Compound, Space group, observed, Theory, Longitudinal sound speed of a polycrystal [km/s], Shear sound speed of a polycrystal [km/s], Debye temperature from the elastic constants [K]
SrCaMgP₂, Cmc2₁, -, "r²SCAN+rVV10, from the elastic constants", 5.78, 3.45, 386
Ba2MgCoV2F14, C2/c, -, "r²SCAN+U, from the elastic constants", 4.72, 2.35, 328
Ba₃Al₃NbSi₂O₁₄, P321, -, "r²SCAN, from the elastic constants", 6.24, 3.45, 474
Mn₂VO₅, C2/c, -, "r²SCAN+U, from the elastic constants", 6.77, 3.68, 527
RuIr₂Te₆, C2/m, -, "r²SCAN, from the elastic constants", 4.25, 2.47, 280
BaTi(PO4)2, C2/c, -, "r²SCAN, from the elastic constants", 5.77, 3.39, 453
Be₅Te₃Se₂, C2, -, "r²SCAN, from the elastic constants", 5.21, 3.15, 378
ZnSc₂Se₄, Fd3̄m, -, "r²SCAN, from the elastic constants", 4.80, 2.52, 290
inverse spinel diiron nickel tetraoxide, Imma, "NiFe2O4 (spinel, Fd-3m): longitudinal speed of sound 7.23 km/s (polycrystal), transverse speed of sound 3.66 km/s (polycrystal)", "r²SCAN+U, from the elastic constants", 7.49, 3.77, 574
Ni2GeO4, Fd-3m, "longitudinal speed of sound 7.14 km/s (spinel, polycrystal), transverse speed of sound 3.93 km/s (spinel, polycrystal)", "r²SCAN+U, from the elastic constants", 7.39, 3.89, 601
Be₂PN₃, Cmc2₁, -, "r²SCAN, from the elastic constants", 12.34, 7.77, 1281
LS2, Ccc2, -, "r²SCAN, from the elastic constants", 7.88, 4.62, 678